Computed values

| compound | symmetry | case | theory | DOS within ~0.4 eV of EF [states/eV per atom] |
|---|---|---|---|---|
| Ba2YMoO6 | Fm-3m | La substituting for Y, 1 in 4 | HSE06 | 0.312 |